{"formula": "V_As + H near the Al₂O₃/In₀.₅Ga₀.₅As(001) interface with cation termination", "case": "4.9 Å into the In0.5Ga0.5As from interface 1, the upper cation-terminated (001) face of In0.5Ga0.5As against Al2O3", "xc": "DFT-HSE06", "remark": "one site in one model; includes a wider rearrangement of the stack; not checked against measurements", "Eb (>0 bound) vs. interstitial H at 7.3 Å in In₀.₅Ga₀.₅As, EF = E_VBM(In₀.₅Ga₀.₅As) [eV]": 1.00, "binding energy (positive if bound) relative to interstitial H 7.3 Å into the In₀.₅Ga₀.₅As, Fermi level at mid-gap of In₀.₅Ga₀.₅As [eV]": 1.00, "H trapping energy relative to the H interstitial 7.3 Å into In₀.₅Ga₀.₅As (positive = bound), EF = EC of In₀.₅Ga₀.₅As [eV]": 1.45}